Compound	Symmetry	System	Theory	Remark	Result	expt.
sodium nickel lead oxide Na$_{2}$NiPbO$_{4}$	P2/m, #10	point defect F$_{\mathrm{O}}$ (next to 3 Na, 2 Ni and 1 Pb), 25% F doping	r²SCAN	-	unit-cell parameter a 5.397 angstrom; lattice parameter b 3.629 angstrom; c-axis lattice parameter 5.577 angstrom; ⟨d$_{NN}$⟩ (dopant site, 6-fold coordination) 2.495 angstrom; change in cell volume per atom 12.21 %	-
intermetallic MgInBi	F$\bar{4}$3m, #216	neutral point defect Mg$_{\mathrm{i}}$, 24-site supercell, all Δμ = 0 relative to the elemental phases	DFT-LDA	doubtful: it includes the strain energy of another functional's geometry	ΔE$_{f}$ -0.03 eV	-
intermetallic KTl	P6$_{3}$/mmc, #194	-	HSEsol	-	calculated bandgap energy 0.00 eV	-
Al$_{2}$GaP$_{2}$As	Cm, #8	neutral point defect V$_{\mathrm{P}}$ (next to 2 Al and 2 Ga), 36-site supercell	DD-RSH-CAM	doubtful	total spin magnetic moment of the cell 0.000 Bohr magnetons; maximum atom-resolved spin moment 0.000 Bohr magnetons	-
intermetallic CePtZn (001)	Pnma, #62	slab thickness = 4.0 Å	GGA-PBEsol	-	surface energy γ 1.43 J/m²	-
intermetallic Sc$_{2}$Pd$_{3}$Al	P$\bar{3}$m1, #164	neutral point defect Sc$_{\mathrm{Pd}}$ (next to 3 Al, 6 Pd and 5 Sc), 48-site supercell	r²SCAN	-	average nearest-neighbor outward relaxation at the defect site 0.024 angstrom; largest displacement magnitude among host-lattice atoms 0.225 angstrom	-
intermetallic YPtAg	P2$_{1}$/m, #11	-	GGA-PBEsol	-	volume 19.8 A^3/atom	-
ZnMoO4	P2/c	Rh substituting for Mo, 1 in 4	RS-DDH	-	calculated largest energy gap near the Fermi level 2.014 eV; calculated energy gap between occupied and unoccupied states 2.014 eV; total spin magnetic moment of the cell 3 Bohr magnetons; maximum atom-resolved spin moment 1.266 Bohr magnetons	undoped ZnMoO4 (wolframite, P2/c): band gap = 3.22 eV
intermetallic Co$_{2}$Pt$_{2}$Ni$_{3}$ (100)	C2/m, #12	slab thickness = 12.0 Å	GGA-PBEsol	-	magnetization M 0.93 Bohr magnetons per atom	-
rubidium potassium copper phosphide Rb$_{3}$K$_{2}$CuP$_{2}$	R$\bar{3}$m, #166	-	HSE	-	stiffness matrix element C44 5.06 GPa; VRH Poisson's ratio 0.299; speed of sound (longitudinal, polycrystalline) 3.235 km/s; isotropic aggregate V$_{S}$ 1.733 km/s; Debye temperature derived from elastic moduli 182.8 K	-
iron orthovanadate-IV (001)	-	slab thickness = 9.5 Å	HSE	not the ground state	VBM depth below vacuum 7.82 eV	-
zirconium niobium oxide Zr$_{3}$NbO	R$\bar{3}$m, #166	point defect N$_{\mathrm{O}}$, site fraction 1/7	HSE	-	substitution energy 1.52 eV	-